Simulation summary

formula	space group	functional	result
Ca3ZnSe4O12	I41/a	r2SCAN shifted to the HSE06 gap	static index of refraction (electronic only) 1.74; electronic dielectric constant 3.02; optical constant n at 589 nm 1.77; Δn(λ → ∞) 0.007; birefringence at a wavelength of 589 nm 0.008; Abbe value 40
Al5NiMnHf	I4mm	DFT (r2SCAN)	ε2^inter(3 eV) 18; ε2^inter(5 eV) 11
CaSe2	C2/c	r2SCAN+rVV10	V/N 25.4 Å³ per atom
FePtCl6	C2/c	r2SCAN+U+rVV10	largest magnetic moment from the spin density integrated over an atomic sphere 3.61 μB